First-principles data

When Ba9Nb2O(CN2)N8 (P-1) is calculated with hybrid DFT (HSE06), the theoretical E_g (direct) is 2.80 eV and the theoretical SOC-corrected band gap is 2.76 eV. When Pt8In2As (P4/mmm) is calculated with DFT (r2SCAN), the magnetic moment per atom is 0.00 Bohr magnetons per atom.